Computed values

## GaN, +2% biaxial strain in the (10-10) plane
DFT-PBEsol results
lowest zone-centre optic mode frequency (negative when imaginary): 135.4 cm⁻¹
relative permittivity εr (electronic contribution, averaged over directions): 6.065
n_avg (long-wavelength limit, mean over directions): 2.463
expt.: unstrained GaN (wurtzite, P63mc): electronic permittivity = 5.47 (300 K), refractive index = 2.35 (at 1000 nm)

## CsNbCl6 (space group R-3m)
DFT-PBEsol results
lowest zone-centre optic mode frequency (negative when imaginary): -28.31 cm⁻¹
relative permittivity εr (electronic contribution, averaged over directions): 3.448
n_avg (long-wavelength limit, mean over directions): 1.857
double refraction (ne − no): -0.032

## ordered Ta0.5Nb0.5As0.5P0.5 (space group Pmm2), -1% biaxial strain in the (001) plane
DFT-PBEsol results
lowest zone-centre optic mode frequency (negative when imaginary): 70.79 cm⁻¹

## Cd2Al2Se3Te2 (space group P-3m1)
rVV10 results
lowest zone-centre optic mode frequency (negative when imaginary): 24.66 cm⁻¹

## NiV2Te4 (space group C2/m)
DFT (r2SCAN) results
lowest zone-centre optic mode frequency (negative when imaginary): 66.76 cm⁻¹

## MgHg5Se4Te2 (space group P3m1), +2% biaxial strain in the (0001) plane
PET-MAD-S 1.6 (machine-learned potential) results
lowest zone-centre optic mode frequency (negative when imaginary): 15.36 cm⁻¹

## beta-HgS (space group F-43m), -0.5% uniaxial strain along [001]
DFT-PBEsol results
lowest zone-centre optic mode frequency (negative when imaginary): 174.7 cm⁻¹

## MgCu4P2 (space group P4_2/mnm), -2.4% biaxial strain in the (001) plane
SevenNet-0 (machine-learned potential) results
lowest zone-centre optic mode frequency (negative when imaginary): 68.84 cm⁻¹